First-principles data

Eu1 La1 Nb1 O6 Sr1 (No. 2) was studied in HSE06, where its highest zone-centre vibrational wavenumber from HSE06, excluding the LO shift equals 755 1/cm, its IR intensity of the strongest mode (HSE06) equals 1401 km/mol per formula unit, its HSE06 total integrated infrared absorption intensity per unit volume equals 84.62 km/mol per Å³ and its fraction of the total IR intensity in the strongest line (HSE06) equals 11 %.
CsNdNb2O7 (Pmc21) was studied in HSEsol (remark: 4f levels left out), where its calculated minimum direct band gap equals 4.11 eV.
The (201) surface of Y4InTe3 (Cmmm) was studied in r2SCAN+rVV10, where its work function Φ equals 3.5 eV.
Within PBEsol, La2Te (lanthanum telluride) (No. 62) is found to have a bulk modulus of 45 GPa.
Within r2SCAN+rVV10, the (100) surface plane of NaSi (sodium silicide) (No. 15) is found to have a valence band maximum below the vacuum level of 3.3 eV.
Within r2SCAN+rVV10, Cu2CdGeSe3S (Cm) is found to have a ΔH_f of -0.4 eV/atom.
the Mg-Cd-In compound Mg2CdIn5 (No. 55) was studied in isotropic Eliashberg theory in r2SCAN, where its r2SCAN superconducting transition temperature from isotropic Eliashberg theory including any spin-orbit correction equals 1.9 K.
AgCd2GaS4 (silver cadmium gallium sulfide) (No. 31) was studied in r2SCAN, of the electrons alone, at long wavelengths, where its refractive index anisotropy (Δn) equals 0.033 and its refractive index (RI) equals 2.388.
the (110) Ge2 O6 Sn1 surface (No. 136) was studied in r2SCAN+rVV10, where its surface formation energy equals 1.4 J m-2.
Within r2SCAN+rVV10, Cs2 O3 Te1 (No. 150) is found to have an atomic volume of 26 Å^3/atom.
Within r2SCAN+U, Li3V(PO4)2 (C2/m) is found to have a shear modulus of 44 GPa and an E-modulus of 115 GPa.
defect chalcopyrite CdGa2S4 (No. 82) (temperature: 300) was studied in Boltzmann equation in r2SCAN, where its κ_l,avg at T = 300 K (r²SCAN) equals 7.46 W/(m K), its r2SCAN BTE phonon thermal conductivity κ_ph in the direction of poorest heat conduction at 300 K equals 7.39 W/(m K), its κ_ph anisotropy ratio (max/min, 300 K, r2SCAN-BTE) equals 1.03, its average relative linewidth ⟨Γ/ω⟩ at 300 K from the r2SCAN phonon Boltzmann equation equals 1.03 % and its relative coherence contribution to the lattice thermal conductivity at 300 K (BTE, r2SCAN) equals 0.82 %.